Computed values

| formula | symmetry | system | method | remark | calculated VBM–CBM gap [eV] | lab value |
|---|---|---|---|---|---|---|
| Hf₃Te₂ | #139 | - | rVV10 | - | 0.00 | - |
| RuCu2O5 | I4mm | -0.8% biaxial strain in the (001) plane | PBEsol+DMFT | - | 0.85 | - |
| BaRh₂Bi₂ | #139 | - | r2SCAN+rVV10 | - | 0.00 | - |
| Ba3PtPd8 | R-3m | - | PBEsol | - | 0.00 | - |
| K₂NaUF₆ | #225 | - | HSE06 | doubtful | 0.00 | - |
| Cs₂H₂Te | #15 | +2% biaxial strain in the (010) plane | HSE06 | - | 3.46 | - |
| C4H20B4Cl2N2O6 | P-1 | at 0.5 GPa | HSEsol | - | 5.30 | - |
| La₂Ir₃CuGa₄ | #115 | - | PBEsol | - | 0.00 | - |
| neptunium trichloride (NpCl₃) | #176 | - | HISS | - | 4.58 | - |
| YGaSiGe | P4/mmm | - | HSE06 | - | 0.00 | - |
| Pd₃Sn | #225 | - | r2SCAN-L | - | 0.00 | - |
| ZrAgGa | #189 | - | WC | - | 0.00 | - |
| Ba₂CaRuSe₆ | #87 | - | r2SCAN | - | 0.00 | - |
| Co₃CuAl₄ | #123 | +2.4% uniaxial strain along [100] | LDA (VWN) | - | 0.00 | - |
| RuPdSi | #129 | - | HSE06 | - | 0.00 | - |
| tellurium dioxide (TeO₂) | #5 | - | rev-vdW-DF2 | - | 2.76 | TeO2 (amorphous): optical gap = 3.79 eV (bulk glass) |